Calculated properties

Crystal  Theory  Remark  Result
amorphous Hf74Al26 oxynitride with 34% N  r2SCAN+rVV10  a learned potential made the glass  density 8.598 g/cm3; Young's modulus of elasticity 163.035 GPa; mean cationic coordination number ⟨CN⟩ 5.608; mean nearest-neighbour bond distance 2.071 angstrom; energy of formation from the elements -2.886 eV/atom
a-Zr$_{69}$Ti$_{16}$Cu$_{15}$ (at.%)  DFT-r2SCAN  a learned potential made the glass  density 6.461 g/cm3; average number of nearest neighbors per atom 12.153; mean nearest-neighbour bond distance 3.071 angstrom; energy of formation from the elements 0.072 eV/atom